Calculated properties

Task: estimate the HSEsol result for rhombohedral thallium arsenic selenide (R3m, No. 160).
Answer: formation energy -0.32 eV per atom

Q: What does r²SCAN+rVV10 give for tetragonal BiU$_2$N$_2$ (I4/mmm, No. 139)?
A: The largest atomic moment is 1.38 μB, the magnetisation is 0.37 T, the size of the spin polarisation at Fermi level is 80 % and the lead of parallel spins over the best other order is 16 meV per magnetic atom.

Q: What does PBEsol+DMFT at 600 K give for orthorhombic Li$_2$Mn$_3$N$_3$ (Pmmn, No. 59) (double counting: following, kelvin: 600)?
A: The magnetic ions' share of the states at the poorer edge of the gap by DMFT, taken as 0 if there is no gap or a wide band sets it is 0.0 %.

Q: What does DFT-PBE give for monoclinic Cs$_2$HfTe$_3$ (C2/m, No. 12)?
A: The density is 4.45 g/cm³, the energy above competing phases is 38 meV/atom and the cohesive energy is 3.52 eV/atom.

Q: What does DD-r²SCANH with spin-orbit coupling give for orthorhombic Ag$_5$SbS$_4$ (Cmc2$_1$, No. 36)?
A: The excess of the least direct gap over the band gap by DD-r2SCANH is 0.01 eV.

Q: What does DFT-HSE06 give for tetragonal Rb$_2$PdH$_2$ (I4/mmm, No. 139)?
A: The formation energy is -0.30 eV per atom.

Q: What does optB86b-vdW give for orthorhombic K$_2$PtAs$_2$ (Cmmm, No. 65)?
A: The magnetic moment is 0.00 μB per atom.

Q: What does DFT-PBE give for monoclinic SrB$_2$OF$_6$ (C2/c, No. 15)?
A: The calculated least direct gap is 6.75 eV.

Q: What does DFT-r2SCAN give for hexagonal PrAcI$_6$ (P-6, No. 174)?
A: The density is 5.62 g/cm³ and the energy above competing phases is 21 meV/atom.

Task: estimate the r²SCAN+rVV10 result for hexagonal AuMo$_3$S$_6$ (P-6m2, No. 187).
Answer: bulk modulus 66 GPa

Task: estimate the DFT-r2SCAN result for Mn4O5 (I4/m).
Answer: formation energy -1.96 eV per atom

Task: estimate the DFT-PBE result for CrVO3 (R3c).
Answer: magnetic moment 0.20 μB per atom

Task: estimate the DFT-r2SCAN result for orthorhombic ScMg$_4$Au$_3$ (Pbam, No. 55).
Answer: magnetic moment 0.00 μB per atom

Task: estimate the r²SCAN+rVV10 result for orthorhombic TlYbCl$_3$ (Pnma, No. 62).
Answer: calculated band gap 0.58 eV

Task: estimate the DFT-r2SCAN result for tetragonal BaIr$_3$Sn$_4$ (P4/mmm, No. 123).
Answer: formation energy -0.37 eV per atom

Q: What does r²SCAN+U give for CsMnF4 (P4/mmm)?
A: The formation energy is -2.96 eV per atom.

Q: What does r²SCAN+rVV10 give for BaCu6As2 (P4/mmm)?
A: The volume is 16.6 Å³ per atom.

Q: What does DFT-r2SCAN give for orthorhombic LaFe$_2$Si$_3$ (Cmcm, No. 63)?
A: The shear modulus is 69 GPa and the Young's modulus is 176 GPa.

Task: estimate the r²SCAN+U result for tetragonal PbFeO$_2$F (P4mm, No. 99).
Answer: density 7.42 g/cm³ and energy above competing phases 43 meV/atom

Q: What does HSE06+D3 give for monoclinic CsTlO$_2$ (C2/c, No. 15)?
A: The magnetic moment is 0.00 μB per atom.

Q: What does r²SCAN+rVV10 give for monoclinic Cs$_4$Fe$_2$O$_5$ (C2, No. 5)?
A: The magnetic moment is 0.00 μB per atom.

Q: What does DFT-PBE give for tetragonal UW$_4$C$_4$ (I4/m, No. 87)?
A: The volume is 12.3 Å³ per atom.

Q: What does DFT-r2SCAN give for trigonal FeVS$_2$ (P-3m1, No. 164)?
A: The shear modulus is 50 GPa and the Young's modulus is 128 GPa.

Q: What does DFT-PBE give for orthorhombic CaMoO$_3$?
A: The calculated band gap is 0.00 eV.

Task: estimate the a study of an altermagnet's splitting in HSE06 (with r²SCAN+U's k-mesh correction) result for CuFeO(PO4) (C2/c).
Answer: mean altermagnetic splitting in HSE06 0.081 eV

Task: estimate the DFT-PBE result for L12 Pt$_3$Pb.
Answer: magnetic moment 0.00 μB per atom

Q: What does vdW-DF3-opt2 give for AuIrS2 (P2/c)?
A: The density is 9.98 g/cm³, the energy above competing phases is 198 meV/atom and the states at Fermi level is 0.14 per eV per atom.

Q: What does r²SCAN+rVV10 give for cubic K$_6$BiH$_2$I (Fm-3m, No. 225)?
A: The formation energy is -0.67 eV per atom.

Q: What does DFT-PBE give for tetragonal Ba$_2$TiSnO$_6$ (P4/mmm, No. 123)?
A: The volume is 13.8 Å³ per atom.

Task: estimate the DFT-PBE result for tetragonal La$_5$Pb$_3$N (I4/mcm, No. 140).
Answer: volume 32.2 Å³ per atom

Task: estimate the DFT-r2SCAN result for ZnBe2MoN4 (Pc).
Answer: formation energy -0.71 eV per atom

Q: What does DFT-r2SCAN give for orthorhombic GdPt$_5$B$_2$ (Cmc2$_1$, No. 36)?
A: The volume is 15.0 Å³ per atom.